DFT results

With DFT (PBEsol), we obtain for In1 Ni1 Pd1 Sb1 [Pmn2$_1$, #31] a D(E) averaged from about 0.2 eV below to about 0.2 eV above E$_F$ of 0.343 states/eV per atom. Calculations on Br1 C2 I1 Y2 [Cm, #8] with PBE+D3(BJ) yield a D(E) averaged from about 0.2 eV below to about 0.2 eV above E$_F$ of 0.282 states/eV per atom. With DFT (PBEsol), we obtain for an As1 In1 Pt2(100) slab [Pmn2$_1$, #31] (t$_{film}$ = 5.6 Å) a D(E) averaged from about 0.2 eV below to about 0.2 eV above E$_F$ of 0.510 states/eV per atom. With DFT (PBE), we obtain for the (100) surface of KMnP [P4/nmm] (9.5 Å film) (remark: not the ground state) a D(E) averaged from about 0.2 eV below to about 0.2 eV above E$_F$ of 0.593 states/eV per atom, a spin polarization P close to the Fermi level of -19.42 % and a maximum site-projected spin moment of 2.738 Bohr magnetons.